Crystal, Case, Theory, Remark, CQ(¹¹⁵In) [MHz], net spin within the atom's Voronoi cell [electrons]
cubic In₂O₃, "Cd substitutional on In, charge +1, spin 1, on the In site with 6 O at a mean 2.19 Å, about C2 symmetry, nucleus: In with 6 O at 2.13 to 2.22 Å, 4.33 Å from the atom with the most spin, mean of 2 alike", PBEsol on HSE06 geometries, "a lower, rearranged state exists", -104, 0.000